First-principles data

At the DFT (PBEsol) level, NiLaO4 (space group P-1, #2) (ε_[001] = +2%, uniaxial) shows a magnetic moment of 0.16 μB/atom.
According to DFT (PBEsol), Li2Hg2PSb (space group R3m) (-1.5% uniaxial strain along [1-100], other dimensions held) (remark: without LO-TO splitting) has a highest phonon wavenumber at q = 0 (without LO–TO splitting) of 307 1/cm.